Simulation summary

formula & space group & theory & result \\
\hline
Br1 Cl2 O1 Ta1 & C2/m, No. 12 & r2SCAN+rVV10 & Ta 5d electron count per atom (filled states) 2.6; VBM-referenced center of mass of the occupied Ta 5d partial DOS -3.12 eV; O 2p electron count per atom (filled states) 4.8; VBM-referenced center of mass of the occupied O 2p partial DOS -2.73 eV; Br 4p electron count per atom (filled states) 5.2; VBM-referenced center of mass of the occupied Br 4p partial DOS -1.08 eV \\
In5 Pt1 & P2$_{1}$/m, No. 11 & r²SCAN & Pt 5d electron count per atom (filled states) 9.0; centroid of the occupied Pt 5d PDOS (E$_{F}$ = 0) -3.61 eV; In 5s electron count per atom (filled states) 1.2; centroid of the occupied In 5s PDOS (E$_{F}$ = 0) -5.26 eV; In 5p electron count per atom (filled states) 1.9; centroid of the occupied In 5p PDOS (E$_{F}$ = 0) -3.65 eV \\